Computed values

* Hf3Ir2Cu [P4/mmm]: SevenNet-l3i5 (machine-learned potential) (remark: doubtful: it relaxed to a cell whose proportions differ from the given one's by over 8%) energy of formation -0.70 eV/atom
* hafnium(IV) selenide (HfSe2) [Pbca]: MACE-MPA-0 (machine-learned potential) energy of formation -1.14 eV/atom
* TaWN [P4/nmm]: LDA energy of formation -1.01 eV/atom
* LaAgZnAs2 [P3m1]: MS2 (remark: doubtful: it includes the strain energy of another functional's geometry) energy of formation -0.69 eV/atom
* Lu4S [R-3m]: MACE-MPA-0 (machine-learned potential) energy of formation -0.70 eV/atom
* Cr2Zn [I4/mmm]: r2SCAN (remark: not the ground state; doubtful) energy of formation 0.34 eV/atom
* ScY2Ga2N5 [R3m]: HSE06 energy of formation -1.04 eV/atom
* Fr2CdTe2 [Ibam]: PBEsol energy of formation -0.83 eV/atom
* Al2PSb [Pmc21]: PBEsol energy of formation -0.30 eV/atom
* BaCaAg2AsP [C2/m]: optB86b-vdW (remark: doubtful: it includes the strain energy of another functional's geometry) energy of formation -0.80 eV/atom
* Ga3Al2P4N [R3m]: SOGGA energy of formation -0.31 eV/atom
* LaPd2Al3 [P6/mmm]: PBEsol energy of formation -0.84 eV/atom
* AgSn4 [Ccce]: MACE-MPA-0 (machine-learned potential) energy of formation 0.03 eV/atom
* SrAgAsO4 [Cmcm]: SOGGA11 (remark: doubtful: it includes the strain energy of another functional's geometry) energy of formation -1.30 eV/atom
* HfVI6 [P-31m]: r2SCAN+D3(BJ) (remark: not the ground state) energy of formation -1.24 eV/atom
* ordered Mg0.2Hg0.4Zn0.4Se [I-4m2]: HSE06 energy of formation -0.74 eV/atom